Formula, System, Method, Remark, "Br-Mo ICOHP (avg.), added Br attached to 2 Mo [eV]", Average Br–Mo ICOBI of added Br atoms coordinated to 2 Mo
"initially bare Mo(211), after adsorbing 2.1 Br per nm²", 0.97 nm² cell, r2SCAN+rVV10, from a provisional projection; its electronic state is in doubt; r2SCAN+rVV10's magnetism here may be an artefact, -2.55, 0.41